Q: What does r2SCAN+D4 give for PtTe (#166)?
A: The ΔH_f is -0.38 eV/atom.

Q: What does r²SCAN give for weberite-type Na2ZnGaF7?
A: The ΔH_f is -2.89 eV/atom.

Task: estimate the HSE06+D3 result for (AsSF3)(NSF3)15 (#8).
Answer: ΔH_f -0.85 eV/atom

Task: estimate the r²SCAN result for hcp Co (P63/mmc).
Answer: ΔH_f 0.03 eV/atom
Experimentally, Co (β, fcc, Fm-3m) has a formation enthalpy of 0.11 kcal/mol (298 K, relative to α hexagonal Co).

Task: estimate the r²SCAN result for Co2Ir (#194).
Answer: ΔH_f 0.04 eV/atom

Task: estimate the r²SCAN result for ordered Hf0.5Zr13.5Te13 (#38).
Answer: ΔH_f -0.95 eV/atom

Q: What does r²SCAN give for NaCaTa2O6 (#65)?
A: The ΔH_f is -3.01 eV/atom.

Q: What does r²SCAN give for Sm8IrPd7Sb16 (#119)?
A: The ΔH_f is -0.90 eV/atom.

Task: estimate the r²SCAN result for SmAgO2 (#166).
Answer: ΔH_f -2.38 eV/atom

Task: estimate the r²SCAN result for Gd8Lu7IrO24 (#2).
Answer: ΔH_f -3.55 eV/atom

Task: estimate the HSE result for ordered ZnSiAs1.5P0.5 (#5).
Answer: ΔH_f -0.30 eV/atom

Task: estimate the r²SCAN result for La2Sc2O (#164).
Answer: ΔH_f -1.13 eV/atom

Task: estimate the optB86b-vdW result for Pt17GeO36 (#164).
Answer: ΔH_f -0.64 eV/atom

Q: What does r²SCAN give for Y4MgO6 (#63)?
A: The ΔH_f is -3.18 eV/atom.

Task: estimate the r²SCAN result for Li3MgAl8 (#156).
Answer: ΔH_f -0.04 eV/atom

Task: estimate the r²SCAN result for ScZrN (#187).
Answer: ΔH_f -1.38 eV/atom